At the r2SCAN on r2SCAN+rVV10 geometries level, a Ge atom (in GeH; bonded to H, and to 3 Ru of the surface) of reacted GeH4 (split into GeH (on Ru) and 3 × H (on Ru)) on bare (0001)-oriented ruthenium surface (surface coverage 0.99 nm⁻²) (remark: other products may be lower) shows a Q<sub>Bader</sub> of Ge (ground state) of 0.48 e, a Bader atomic charge q(Ge) in the core-hole final state, hole charge counted of 0.17 e and an increase in the adsorbate's Bader electron population with the core hole (an overestimate of the charge transfer) of 1.22.

At the HSE06 on r2SCAN geometries level, a Ga atom (neighbours O at 1.83, 1.83, 1.85 and 1.89 Å; nearest metal Ga at 2.87 Å; 2.71 Å from the defect) at interstitial H (charge 0; as H on metal; nearest metals Zn at 1.8 Å, Ga at 2.7 Å, Zn at 2.9 Å, In at 2.9 Å and In at 3.2 Å) in amorphous indium gallium zinc oxide with an atomic ratio of In:Ga:Zn = 1:1:2 (remark: a learned potential made the glass; the structure isn't a minimum in HSE06; this form is never the stable one in HSE06) shows a l = 0 component of the spin population in the atom's PAW augmentation sphere of -0.001 electrons, a spin-up minus spin-down p occupancy of the atom's PAW sphere of -0.002 electrons and an on-site d spin population (PAW sphere) of -0.001 electrons.

According to r2SCAN-D4//ωB97X-D3(BJ), the gas-phase ion-pair formation e⁻ + InH2(OiPr) → InH(OiPr)⁺ + H⁻ + e⁻ (remark: not checked against measurements) has a reaction threshold energy from thermochemistry at 0 K of 8.88 eV.

At the transition-state theory on optB88-vdW//r2SCAN+rVV10 level, the reaction GeH4 → GeH3* + H* (with the H going to the surface's O, opening one of the surface's Si-O bonds) on methylated amorphous SiO<sub>2</sub> with 2.8 × 10¹⁴ Si-CH<sub>3</sub>/cm² and 1.4 × 10¹⁴ OH/cm² (SiOCH model) (surface cell area 1.45 nm², p = 10 Pa) (remark: r2SCAN+rVV10 missed its lab check on sticking probabilities; a lower path may exist; one patch of a glass that a learned potential made; the slab may have a lower form; with estimated vibrations) shows a log10 of the rate constant from the adsorbed state in s⁻¹ at 250 °C of -15.1.

According to LC-ωPBE-D3(BJ)/SMD//B3LYP-D4 with no outer waters, the aqueous conversion of [Zn(C4H5NO4)(H2O)3] (octahedral, singlet, ligand bound by 1 amine N and 2 carboxyl O) to [Zn(C4H5NO4)(H2O)4] (octahedral, singlet, ligand bound by 1 amine N and 1 carboxyl O) (balanced by liquid water; ligand, in any protonation state: iminodiacetate) (remark: not checked against measurements) has a standard Gibbs free energy change at 25 °C of 37.7 kJ mol⁻¹.

According to PBE0-D3(BJ), the gas-phase reaction Al(NMe2)(OiPr)2 → Al(NMe2)(OiPr) + OiPr has an Al-O bond length to the leaving ligand in the reactant of 1.686 Å, a total Wiberg-Mayer bond index to the leaving ligand of 0.80, a relaxed force constant (1/compliance constant) of the scissile bond of 402 N/m, a Bader charge of the leaving ligand in the reactant of -0.84 e and an electronic bond dissociation energy without fragment relaxation of 479 kJ mol⁻¹.

According to DFT-r2SCAN, Y2Pt in Pnma (r2SCAN structure, axes b < a < c) has a ⟨v<sub>F</sub>⟩ of 2.70 ×10⁵ m/s.

At the PBE0-D3(BJ) level, the gas-phase reaction SnHI3 → SnHI2 + I shows a Sn-I bond length to the leaving ligand in the reactant of 2.668 Å, a total Wiberg-Mayer bond index to the leaving ligand of 0.94, a relaxed force constant (1/compliance constant) of the scissile bond of 158 N/m, a Bader charge of the leaving ligand in the reactant of -0.36 e and an electronic bond dissociation energy without fragment relaxation of 274 kJ mol⁻¹.

According to ωB97M-V//PBE0-D3(BJ), the gas-phase reaction Ga(iPr-fmd)3 → Ga(iPr-fmd)2 + iPr-fmd (iPr-fmd: N,N'-diisopropylformamidinato) (remark: not checked against measurements) has a bond dissociation enthalpy at 298 K of 368.5 kJ mol⁻¹, a G(products) − G(reactants) at 298 K and 1 bar of 295 kJ mol⁻¹, a G(products) − G(reactants) at 500 K and 1 bar of 243 kJ mol⁻¹ and a G(products) − G(reactants) at 700 K and 1 bar of 193 kJ mol⁻¹.

According to r2SCAN+rVV10, the etch step (*GeF)(*Si)2SiF + HF(g) → (*GeF)(*Si)SiF2 + *SiH (HF breaking the Si-Si back bond) on (2×1)-reconstructed Si<sub>0.5</sub>Ge<sub>0.5</sub>(100) surface with each dimer atom terminated by one fluorine atom (target Si bound before the step to F at 1.60 Å, Ge at 2.47 Å and two Si neighbours at 2.35 and 2.36 Å, 2.36 Å bond severed, in-plane cell area 1.22 nm²) (remark: one random arrangement of the alloy) has a bond length d_Si–F in the product for the bond formed in the reaction of 1.58 Å and a bond length d_Si–H in the product for the bond formed in the reaction of 1.49 Å.

According to r2SCAN+rVV10, wurtzite-type Zn<sub>0.67</sub>Mg<sub>0.33</sub>O with calcium substituted on 4.17% of the cation sites (stress-free, Zn<sub>30</sub>Mg<sub>16</sub>Ca<sub>2</sub>O<sub>48</sub> SQS supercell, one configuration) has a mass density of 4.651 g/cm³, an effective polar phonon frequency perpendicular to c of 441 cm^-1 and an effective polar phonon frequency along c of 398 cm^-1.

At the PW6B95-D3(BJ)//ωB97X-D3(BJ) level, the complex formed between HfCl<sub>4</sub> and CH<sub>3</sub> prior to the gas-phase abstraction yielding HfCl<sub>3</sub> and CH<sub>3</sub>Cl (S = 1/2) (remark: not checked against measurements; strong spin-orbit coupling is left out) shows a 298 K enthalpy referenced to the isolated reactants of -19.8 kJ mol⁻¹.